First-principles data

When a freestanding (100)-oriented cubic fluorite CeO2 (Fm-3m) film 6 cation layers thick (with 1 HF taken up on each face per 29 Å² cell) is calculated with PBEsol on r²SCAN+rVV10 geometries (remark: not checked against measurements), the γ_surf (mean of both faces, relative to the crystal and free HF at 0 K) is 0.5 J/m², the ΔE with bulk fluorite (Fm-3m) and free HF at 0 K as references is 146.6 meV per cation and the adsorption energy per HF relative to the bare film (negative if favorable) is -2.132 eV.
We ran PBEsol on r²SCAN+rVV10 geometries on a free-standing (110) film of 4 cation layers cut from polar orthorhombic (Pca21) ZrO2 (polar axis c, bare) (remark: not checked against measurements; it may have no barrier to the lower form; only metastable) and found that its γ_surf (mean of both faces) is 1.4 J/m², its energy with respect to the bulk monoclinic (P21/c) phase is 893.2 meV per cation and its unsigned vacuum potential jump ΔV_vac between opposite faces is 0.00 eV.
When a free-standing (100) film of 8 cation layers cut from tetragonal (P42/nmc) Hf0.5Zr0.5O2 (indexed on a 3.6 × 3.6 × 5.2 Å cell, Hf and Zr in alternate planes, with 3 HCl taken up on each face per 37 Å² cell) is calculated with r²SCAN on r²SCAN+rVV10 geometries (remark: not checked against measurements), the γ_surf (mean of both faces, relative to the crystal and free HCl at 0 K) is -0.3 J/m², the E_form from bulk monoclinic P21/c and free molecular HCl at 0 K is 15.9 meV per cation and the ΔE_bulk of the parent phase relative to the m-phase (P21/c) is 113.7 meV per cation.
We ran r²SCAN+rVV10 on a free-standing (101) film of 6 cation layers cut from rutile (P42/mnm) GeO2 (2×1 cell, with 2 HF taken up on each face per 46 Å² cell) (remark: not checked against measurements) and found that its γ_surf (mean of both faces, relative to the crystal and free HF at 0 K) is 0.6 J/m², its energy relative to bulk rutile (P42/mnm) and isolated HF at 0 K is 141.2 meV per cation and its adsorption energy per HF relative to the bare film (negative if favorable) is -2.137 eV.
We ran HSE06 on r²SCAN+rVV10 geometries on a freestanding (100)-oriented HfO2 thin film 6 cation layers thick, cut from the ferroelectric orthorhombic Pca2_1 phase (polar axis c, with 1 × (3 O replaced by 2 N) on each face per 25 Å² cell) (remark: not checked against measurements) and found that its γ_surf (mean of both faces, relative to the crystal and free NH3 and H2O at 0 K) is 4.6 J/m² and its E_rel w.r.t. bulk monoclinic P21/c, NH3(g) and H2O(g) at 0 K is 1286.3 meV per cation.
When a (501)-oriented surface of W (wolfram) (Im-3m) (unreconstructed, vicinal to (100)) is calculated with r²SCAN+rVV10 on rescaled PBEsol geometries (remark: not checked against measurements), the γ_surf is 4.6 J/m². Experiment gives W (bcc, Im-3m) a mean surface energy of 2.8 J/m².
When an isolated (01-11)-oriented La2O3 film with 6 cation layers, taken from the hexagonal P-3m1 structure (indexed on a 3.9 × 3.9 × 6.1 Å cell, 2×1 cell, with 2 × (O added as a peroxide) on each face per 55 Å² cell) is calculated with LDA on r²SCAN+rVV10 geometries (remark: not checked against measurements), the γ_surf (mean of both faces, relative to the crystal and free O2 at 0 K) is 0.4 J/m², the ΔE relative to bulk P-3m1 hexagonal phase and free O2 (0 K) is 125.4 meV per cation, the energy of the peroxide-bearing film minus that of the bare film and the O2 consumed, per added O is -0.708 eV and the unsigned vacuum potential jump ΔV_vac between opposite faces is 0.00 eV.